Calculated properties

DFT (r2SCAN) predicts that CdRuTeO6 in P-31c has a field gradient Vzz (Cd) of 2.84 ×10²¹ V/m², a field gradient's asymmetry (Cd) of 0.97, a field gradient Vzz (Ru) of 14.3 ×10²¹ V/m², a field gradient's asymmetry (Ru) of 0.03, a quadrupole coupling size (Ru) of 159 MHz and a highest NQR line (Ru) of 47.6 MHz.
DFT (r2SCAN) gives Sr2HIO6 in P1 a field gradient Vzz (H) of 3.73 ×10²¹ V/m², a field gradient's asymmetry (H) of 0.04, a quadrupole coupling size (H) of 0.257 MHz, a highest NQR line (H) of 0.196 MHz, a field gradient Vzz (I) of 10.9 ×10²¹ V/m² and a field gradient's asymmetry (I) of 0.23.
r²SCAN+U+rVV10 gives CoGa2Br6Cl2 in C2/m a field gradient Vzz (Co) of -8.79 ×10²¹ V/m², a field gradient's asymmetry (Co) of 0.79, a quadrupole coupling size (Co) of 89.3 MHz, a highest NQR line (Co) of 17.9 MHz, a field gradient Vzz (Ga) of -4.40 ×10²¹ V/m² and a field gradient's asymmetry (Ga) of 0.27.
DFT (r2SCAN) gives YAgSeS in R-3m a field gradient Vzz (S) of -0.49 ×10²¹ V/m², a field gradient's asymmetry (S) of 0.00, a quadrupole coupling size (S) of 0.831 MHz and a highest NQR line (S) of 0.415 MHz.
DFT (r2SCAN) predicts that SrPdSn in Pnma has a field gradient Vzz (Sr) of 2.99 ×10²¹ V/m², a field gradient's asymmetry (Sr) of 0.28, a quadrupole coupling size (Sr) of 22.0 MHz, a highest NQR line (Sr) of 3.65 MHz, a field gradient Vzz (Pd) of 7.89 ×10²¹ V/m² and a field gradient's asymmetry (Pd) of 0.18.
r²SCAN+rVV10 predicts that K3Er3ZrS8 in R-3m has a field gradient Vzz (K) of -2.12 ×10²¹ V/m², a field gradient's asymmetry (K) of 0.32, a quadrupole coupling size (K) of 3.09 MHz, a highest NQR line (K) of 1.57 MHz, a field gradient Vzz (Zr) of 1.13 ×10²¹ V/m² and a field gradient's asymmetry (Zr) of 0.00.
r²SCAN+rVV10 predicts that SrMgI4 in P2/m has a field gradient Vzz (Sr) of -2.50 ×10²¹ V/m², a field gradient's asymmetry (Sr) of 0.20, a quadrupole coupling size (Sr) of 18.4 MHz, a highest NQR line (Sr) of 3.06 MHz, a field gradient Vzz (Mg) of 0.188 ×10²¹ V/m² and a field gradient's asymmetry (Mg) of 0.46.
DFT (r2SCAN) predicts that BaLaAgSi3 in Fmmm has a field gradient Vzz (Ba) of 5.95 ×10²¹ V/m², a field gradient's asymmetry (Ba) of 0.20, a quadrupole coupling size (Ba) of 33.9 MHz, a highest NQR line (Ba) of 17.1 MHz, a field gradient Vzz (La) of 1.43 ×10²¹ V/m² and a field gradient's asymmetry (La) of 0.14.